Crystal & Symmetry & Case & Functional & Remark & Result \\
\hline
Mo-O bond breaking by HBr(aq) in MoO$_{3}$ modeled as a MoO$_{2}$(OH)-OMoO$_{2}$OH cluster & - & microsolvated by 3 additional H2O, c(preassociated etchant) = 1 mol/L, entering ligand first adds to the metal center & r2SCAN-D4/SMD//B3LYP-D4 & this method missed its lab check; the change with temperature is unreliable; the vibrations don't confirm a saddle; the metal has fewer neighbors than in many solids, so may react far more easily than its film; the metal may hold too few waters; ωB97M-V's barriers on metals are below measured ones; forms with a further bridge, which can be much lower, were left out & per-bond log10 TST rate (rate in s⁻¹) for 1 M preassociated etchant at T = 80 °C 6.3 \\
the gas-phase ion-pair formation e⁻ + CF3NF2 → CF3⁺ + NF2⁻ + e⁻ & - & parent molecule: pentafluoromethylamine & ωB97M-V//ωB97X-D3(BJ) & not checked against measurements & minimum energy thermochemically required for the reaction at 0 K 10.56 eV \\
freestanding ($\bar{1}$11)-oriented monoclinic ZrO$_{2}$ (P21/c) thin film with a thickness of 3 cation layers & - & 4 O replaced by 2 F apiece on each surface per 44 Å² cell & r2SCAN+rVV10 & not checked against measurements & interlayer spacing between cation layers 1 and 2 (numbered from the surface, averaged over both faces) 3.329 angstrom \\
AlB2-type ScB$_{2}$ & - & J ∥ [0001] on (11$\bar{2}$0), single crystal, Fuchs-Sondheimer-type diffuse surfaces with p = 0 & r2SCAN + a Boltzmann size-effect model & not checked against measurements; its bulk resistivity comes from a calculation that missed its lab check & 295 K resistivity of a square nanowire, 5 nm × 5 nm cross-section 29.1 micro-ohm cm; 295 K resistivity of a square nanowire, 10 nm × 10 nm cross-section 19.2 micro-ohm cm; 295 K resistivity of a square nanowire, 20 nm × 20 nm cross-section 14.0 micro-ohm cm \\
aqueous cleavage of the Si-O bond of Si(OH)2F-OSi(OH)3 (a cluster model of SiO2) by water (helped by NH4⁺) & - & plus 3 explicit H2O, etchant conc. 1 M, proceeding associatively & LC-ωPBE-D3(BJ)/SMD//B3LYP-D4 & this method missed its lab check & ΔG of the reactant complex vs. separated reactants (25 °C) 10.1 kJ/mol; G$_{rel}$ of the 1st TS (forming Si–O bond, 25 °C, zero at separated reactants) 46.9 kJ/mol; Gibbs free energy at 25 °C of adduct intermediate Int1 referenced to the infinitely separated reactants 37.2 kJ/mol; ΔG‡(TS2, H transfer) measured from the separated reactants at 25 °C 57.4 kJ/mol; second-intermediate free energy referenced to the free reactants (adduct, 25 °C) 50.9 kJ/mol; relative Gibbs energy of the third transition state (hydrogen transfer, 25 °C, separated reactants = 0) 57.6 kJ/mol \\
zincite (ZnO) & - & Fe$_{Zn}$ center, ground-state configuration in each charge state & HSE & not checked against measurements & lowest principal value of the force dipole tensor at defect charge q = +1, Fermi level at the top of the valence band (positive when it dilates the crystal) 0.9 eV; median eigenvalue of P$_{ij}$ for q = +1 and E$_{F}$ = E$_{v}$ (positive = lattice expansion) 2.2 eV; largest principal elastic dipole component, q = +1, Fermi level referenced to and set at the VBM (positive sign for lattice dilation) 2.2 eV \\
gaseous AlH2(nPr) & - & name: dihydrido(propyl)aluminium & ωB97X-D3(BJ) & - & q$_{Hirshfeld}$(Al) 0.49 e; Hirshfeld charge q per single-atom H ligand on the central Al -0.17 e; Hirshfeld charge on the propyl ligand -0.15 e \\
B19 MoIr & #51 & at the r2SCAN equilibrium geometry, lattice constants ordered b < a < c & LAK + Boltzmann transport with a constant mean free path & the same calculation in r2SCAN missed its lab check & apparent carrier concentration from the magnitude of the mean Hall coefficient at 295 K 4.56 ×10²² cm⁻³; Hall mobility per nm of mean free path at 295 K 1.98 cm²/Vs \\
Ir & #225 & isolated [100] wire in vacuum, 0.84 nm in diameter,, 15 atoms per unit cell, T = 300 K, transport along the wire axis, projected onto atomic spheres & r²SCAN & the relaxation wasn't fully converged; magnetic here, unlike the bulk, perhaps spuriously; functionals differ widely on its moments; a lower magnetic state may have been missed & fraction of the ballistic conductance carried by undercoordinated atoms 84.0 % \\
gas-phase dissociative electron attachment e⁻ + GaMe2(O2CH) → GaMe2 + O2CH⁻ & - & - & ωB97M-V//ωB97X-D3(BJ) & not checked against measurements & minimum energy thermochemically required for the reaction at 0 K 1.62 eV \\
Co1 Si1 & #198 & Ar$_{Co}$ center & r2SCAN + defect scattering theory & not checked against measurements; only the initial slope, as a whole at.% may add far less; may not be converged with the cell's size & residual resistivity per atomic percent in the dilute limit 1570 μΩ cm per at.% \\
gas-phase dissociation Ru(allyl)I⁺ → Ru(allyl) + I⁺ & - & - & ωB97M-V//ωB97X-D3(BJ) & not checked against measurements; includes a large, rough spin-orbit shift; a ground state's spin is unsure & dissociation energy (T = 0 K) 5.37 eV \\
gas-phase ion-pair formation e⁻ + ZnMe(OPh) → Zn(OPh)⁻ + CH3⁺ + e⁻ & - & - & r2SCAN-D4//ωB97X-D3(BJ) & not checked against measurements & minimum energy thermochemically required for the reaction at 0 K 10.97 eV \\
heavily phosphorus-doped Si$_{3}$Ge (P-4m2, doping concentration 1.9 × 10²⁰ cm⁻³, 1.56% of the Ge sublattice) & - & periodically doped ordered alloy, neutral impurities, r2SCAN cell parameters from before doping, excluding SOC & TASK on r2SCAN geometries & not checked against measurements & Ω$_{cell}$ × rms electron–dopant matrix element M$_{kk}$′ for k and k′ 0.40 Å⁻¹ apart at 0.20 eV from the band edge 45 eV Å³ \\
aqueous wet-etch step in which HF breaks the Si-Br bond of SiH(SiH$_{3}$)$_{2}$-Br (a cluster model for silicon previously etched with a halogen) & - & direct mechanism with no adduct intermediate, 3 additional explicit waters, etchant concentration 1 mol/L & ωB97M-V/C-PCM//B3LYP-D4 & this method missed its lab check & ΔG of the reactant complex vs. separated reactants (25 °C) 30.9 kJ/mol; Gibbs free energy of the product complex relative to the separated reactants at 25 °C -10.0 kJ/mol \\
gas-phase ion-pair formation e⁻ + AlMe2(NCO) → AlMe(NCO)⁺ + CH3⁻ + e⁻ & - & - & B2GP-PLYP-D3(BJ)//ωB97X-D3(BJ) & not checked against measurements & minimum energy thermochemically required for the reaction at 0 K 10.34 eV \\
am-InGaZnO$_{4}$ & - & In atom (bonded to 5 O; 3.81 Å from the defect) at an O vacancy holding one H (charge -1; as H on metal; the missing O was bonded to 1 In, 1 Ga and 1 Zn; nearest metals In at 1.5 Å, Ga at 1.6 Å, Ga at 2.6 Å, Ga at 3.5 Å and Ga at 3.6 Å) & r²SCAN & not checked against measurements; a learned potential made the glass; the structure isn't a minimum in HSE06; metals trap two of the electrons, and in HSE06 such forms are almost never as stable as charge +1; without the cell's charged background, about 0.2 eV higher per unit of positive charge; with the core hole its sign may differ & In 1s binding energy shift in the initial-state approximation, relative to the In mean in the pristine film 0.10 eV; initial-state indium 1s core-electron binding energy minus that of the same atom without the defect 0.01 eV \\
molybdenite (MoS$_{2}$) & #194 & Co$_{i}$ center & HSE & - & nearest-neighbor Co-S distance (charge state +1) 2.15 angstrom; nearest-neighbor Co-S distance (charge state 0) 2.13 angstrom; nearest-neighbor Co-S distance (charge state -1) 2.09 angstrom \\
wurtzite AlN & - & O$_{N}$-Li$_{Al}$ complex, ground-state configuration in each charge state & HSE & not checked against measurements & hydrostatic strain-induced shift in formation energy for charge state q = 0 at ΔV/V = -1.5% 30 meV; hydrostatic strain-induced shift in formation energy for charge state q = 0 at ΔV/V = +1.5% -39 meV; formation energy at -2% (001) biaxial strain relative to the unstrained crystal, q = 0 146 meV; formation energy at +2% (001) biaxial strain relative to the unstrained crystal, q = 0 -204 meV; change in defect formation energy at -1% strain under uniaxial stress along [100] for charge state 0, most favorable orientation 23 meV; change in defect formation energy at +1% strain under uniaxial stress along [100] for charge state 0, most favorable orientation -37 meV \\
Al2 Ca1 & #227 & Al$_{i}$ center, aluminum split-interstitial pair on the aluminum sublattice, minimum-energy dumbbell found & r2SCAN + dilute-defect thermodynamics with r2SCAN vibrations & not checked against measurements & log10 of the equilibrium defect site fraction (per lattice site) at 400 °C, on-stoichiometry -20.6; log₁₀ of the thermal-equilibrium defect concentration per lattice site at 400 °C for an 0.2 at.% Al excess -18.4; log₁₀ of the thermal-equilibrium defect concentration per lattice site at 400 °C for an 0.2 at.% Ca excess -23.9 \\
Cu(111) (clean surface) & - & N atom (bonded to 2 H and C, and to Cu of the surface) of intact adsorbed aniline, surface coverage 1.14 nm⁻² & r2SCAN+rVV10 & - & bonded N–H distance 1.01 angstrom; bonded N–C distance 1.41 angstrom; r(N_ads–Cu_surf) 2.21 angstrom; height h above the top non-H atom of the adsorbate-free slab 2.3 angstrom \\
borophosphosilicate glass with three B and two P to 14 Si (modelled as Si28B6P4O75) & - & reaction B-O + H2 → B-H + H-O of one molecule with one B-O bond, at one 1.35 Å bond picked as typical, with the attacked B bonded to 3 O, and the leaving O to 1 B and 1 Si at an angle of 142° to the bond & r2SCAN+rVV10 & the glass is a bond-switching model & ZPE correction to the energy of the unreacted molecule next to the bond (relative to the free gas and bare glass) 0.06 eV; zero-point correction to E$_{TS}$, with the free gas and the empty glass as reference 0.14 eV; zero-point contribution to the energy of reaction (referenced to the isolated molecule and pristine glass) 0.25 eV \\
amorphous indium gallium zinc oxide with an atomic ratio of In:Ga:Zn = 1:3:2 & - & Zn atom (neighbours O at 1.96, 1.98 and 2.06 Å; H at 1.67 Å; nearest metal In at 2.92 Å; 1.67 Å from the defect) at interstitial H (charge -1; as H on metal; nearest metals Zn at 1.7 Å, In at 1.8 Å, Ga at 2.8 Å, In at 3.2 Å and Zn at 3.2 Å) & HSE06 on r2SCAN geometries & such values missed their lab check; a learned potential made the glass; the structure isn't a minimum in HSE06; usually not the lowest form at this charge & ⁶⁷Zn NMR quadrupolar coupling parameter C_Q 20.2 MHz; electric-field-gradient (EFG) asymmetry η 0.32 \\
amorphous indium gallium zinc oxide with an atomic ratio of In:Ga:Zn = 1:1:4 & - & Ga atom (bonded to 5 O at 1.87 to 2.04 Å), defect-free, melt-quenched sample 3 & r²SCAN & such values missed their lab check; a learned potential made the glass & C_Q (e²qQ/h) of ⁷¹Ga -12.9 MHz; electric-field-gradient (EFG) asymmetry η 0.37 \\